First-principles data

Calculations on the Re–Pt pair (neutral atoms, isolated) (lowest electronic state found, relative to the separate atoms) with scalar-relativistic ωB97M-V (remark: not checked against measurements) yield an interaction energy at a separation of 0.45 Å of 7686.4 eV, an interaction energy at a separation of 0.5 Å of 5384.3 eV, an interaction energy at a separation of 0.6 Å of 2733.9 eV, an interaction energy at a separation of 0.7 Å of 1501.5 eV, an interaction energy at a separation of 0.8 Å of 860.0 eV and an interaction energy at a separation of 0.9 Å of 506.4 eV.
Calculations on the Nb–I pair (neutral atoms, isolated) (lowest electronic state found, relative to the separate atoms) with scalar-relativistic CCSD(T) (remark: not checked against measurements) yield an interaction energy at a separation of 0.8 Å of 628.7 eV, an interaction energy at a separation of 0.9 Å of 400.6 eV, an interaction energy at a separation of 1 Å of 265.8 eV, an interaction energy at a separation of 1.1 Å of 179.4 eV, an interaction energy at a separation of 1.2 Å of 121.6 eV and an interaction energy at a separation of 1.3 Å of 83.14 eV.